{"formula": "gaseous HfF4(NH3)", "case": "name: amminetetrafluorohafnium", "xc": "binary-encounter-Bethe (BEB) theory on Hartree-Fock orbitals with an ωB97M-V threshold", "remark": "not checked against measurements; Hartree-Fock's electronic state may differ from DFT's", "total electron ionization (EI) cross-section maximum [Å²]": 9.52, "electron energy at the ionization cross section maximum [eV]": 114}
{"formula": "gaseous HfCl(OH)2", "case": "name: chlorodihydroxohafnium", "xc": "binary-encounter-Bethe (BEB) theory on Hartree-Fock orbitals with an ωB97M-V threshold", "remark": "not checked against measurements; Hartree-Fock's electronic state may differ from DFT's", "total electron ionization (EI) cross-section maximum [Å²]": 10.9, "electron energy at the ionization cross section maximum [eV]": 77}
{"formula": "gaseous MoSCl2", "case": "name: dichlorosulfidomolybdenum", "xc": "binary-encounter-Bethe (BEB) theory on Hartree-Fock orbitals with an ωB97M-V threshold", "remark": "not checked against measurements; Hartree-Fock's electronic state may differ from DFT's", "total electron ionization (EI) cross-section maximum [Å²]": 13.5, "electron energy at the ionization cross section maximum [eV]": 70}
{"formula": "gaseous BO", "case": "name: boron monoxide", "xc": "binary-encounter-Bethe (BEB) theory on Hartree-Fock orbitals with an ωB97M-V threshold", "remark": "not checked against measurements", "total electron ionization (EI) cross-section maximum [Å²]": 3.03, "electron energy at the ionization cross section maximum [eV]": 87}
{"formula": "gaseous InMe(OH)2", "case": "name: dihydroxo(methyl)indium", "xc": "binary-encounter-Bethe (BEB) theory on Hartree-Fock orbitals with an ωB97M-V threshold", "remark": "not checked against measurements", "total electron ionization (EI) cross-section maximum [Å²]": 10.2, "electron energy at the ionization cross section maximum [eV]": 88}
{"formula": "gaseous InMe3(PH3)", "case": "name: trimethyl(phosphine)indium", "xc": "binary-encounter-Bethe (BEB) theory on Hartree-Fock orbitals with an ωB97M-V threshold", "remark": "not checked against measurements", "total electron ionization (EI) cross-section maximum [Å²]": 18.5, "electron energy at the ionization cross section maximum [eV]": 70}
{"formula": "gaseous MoF3(NH2)", "case": "name: amidotrifluoromolybdenum", "xc": "binary-encounter-Bethe (BEB) theory on Hartree-Fock orbitals with an ωB97M-V threshold", "remark": "not checked against measurements; Hartree-Fock's electronic state may differ from DFT's", "total electron ionization (EI) cross-section maximum [Å²]": 8.93, "electron energy at the ionization cross section maximum [eV]": 107}
{"formula": "gaseous GeCl3(OEt)", "case": "name: trichloro(ethoxy)germane", "xc": "binary-encounter-Bethe (BEB) theory on Hartree-Fock orbitals with an ωB97M-V threshold", "remark": "not checked against measurements", "total electron ionization (EI) cross-section maximum [Å²]": 17.7, "electron energy at the ionization cross section maximum [eV]": 76}
{"formula": "gaseous SiF3(OAc)", "case": "name: (acetato)trifluorosilane", "xc": "binary-encounter-Bethe (BEB) theory on Hartree-Fock orbitals with an ωB97M-V threshold", "remark": "not checked against measurements", "total electron ionization (EI) cross-section maximum [Å²]": 10.9, "electron energy at the ionization cross section maximum [eV]": 106}
{"formula": "gaseous Ga(NH2)3", "case": "name: triamidogallium", "xc": "binary-encounter-Bethe (BEB) theory on Hartree-Fock orbitals with an ωB97M-V threshold", "remark": "not checked against measurements", "total electron ionization (EI) cross-section maximum [Å²]": 10.4, "electron energy at the ionization cross section maximum [eV]": 81}
{"formula": "gaseous Zn(MeCp)", "case": "name: (methylcyclopentadienyl)zinc", "xc": "binary-encounter-Bethe (BEB) theory on Hartree-Fock orbitals with an ωB97M-V threshold", "remark": "not checked against measurements", "total electron ionization (EI) cross-section maximum [Å²]": 16.4, "electron energy at the ionization cross section maximum [eV]": 73}
{"formula": "gaseous HfF3(NH2)", "case": "name: amidotrifluorohafnium", "xc": "binary-encounter-Bethe (BEB) theory on Hartree-Fock orbitals with an ωB97M-V threshold", "remark": "not checked against measurements; Hartree-Fock's electronic state may differ from DFT's", "total electron ionization (EI) cross-section maximum [Å²]": 8.40, "electron energy at the ionization cross section maximum [eV]": 106}